DFT results

α-quartz SiO2(10-10) with 7.6 vicinal silanols per nm², after replacing 2.3 OH per nm² by Cl, 1.31 nm² surface cell
functional: r²SCAN+rVV10
mean Bader charge before the modification (surface Si bonded to 1 Cl of the added atoms): 3.35 e
mean Bader charge after the modification (surface Si bonded to 1 Cl of the added atoms): 3.30 e
mean length of the intact back bonds to O before the modification (surface Si bonded to 1 Cl of the added atoms): 1.620 Å
mean length of the intact back bonds to O after the modification (surface Si bonded to 1 Cl of the added atoms): 1.609 Å

Si(111)(2×2) + 15.6 Br/nm², adsorbed on the bare adatom–rest-atom surface, 1.53 nm² surface cell
functional: r²SCAN+rVV10
remark: a rebuilt layer, which a real surface needn't reach
mean Bader charge before the modification (lifted surface Si bonded to 2 Br of the added atoms): 0.13 e
mean Bader charge after the modification (lifted surface Si bonded to 2 Br of the added atoms): 1.33 e
mean length of the intact back bonds to Si before the modification (lifted surface Si bonded to 2 Br of the added atoms): 2.470 Å
mean length of the intact back bonds to Si after the modification (lifted surface Si bonded to 2 Br of the added atoms): 2.438 Å

tetragonal SrTiO₃(001) surface with SrO termination, bare to begin with, plus 7.4 adsorbed HF per nm², 1.21 nm² surface cell
functional: r²SCAN+rVV10
remark: a rebuilt layer, which a real surface needn't reach
mean Bader charge before the modification (lifted surface O bonded to 2 H of the added atoms): -1.39 e
mean Bader charge after the modification (lifted surface O bonded to 2 H of the added atoms): -1.27 e
mean length of the intact back bonds to Sr before the modification (lifted surface O bonded to 2 H of the added atoms): 2.758 Å
mean length of the intact back bonds to Sr after the modification (lifted surface O bonded to 2 H of the added atoms): 2.701 Å

hydrogen-terminated (100) surface of Si₀.₅Ge₀.₅ in the 2×1 reconstruction, each dimer atom singly capped, following adsorption of 19.6 oxygen atoms per square nanometer, 1.23 nm² surface cell
functional: r²SCAN+rVV10
remark: a rebuilt layer, which a real surface needn't reach; one random arrangement of the alloy
mean Bader charge before the modification (surface Si bonded to 4 O of the added atoms): 0.46 e
mean Bader charge after the modification (surface Si bonded to 4 O of the added atoms): 3.35 e

(001)-oriented anatase-phase TiO₂ with HBr adsorbed on its previously bare surface at an areal density of 7.0 nm⁻², 1.28 nm² surface cell
functional: r²SCAN+rVV10
remark: a rebuilt layer, which a real surface needn't reach; the starting surface has a lower form
mean Bader charge before the modification (surface Ti bonded to 1 Br of the added atoms): 2.29 e
mean Bader charge after the modification (surface Ti bonded to 1 Br of the added atoms): 2.29 e
mean length of the intact back bonds to O before the modification (surface Ti bonded to 1 Br of the added atoms): 1.961 Å
mean length of the intact back bonds to O after the modification (surface Ti bonded to 1 Br of the added atoms): 1.918 Å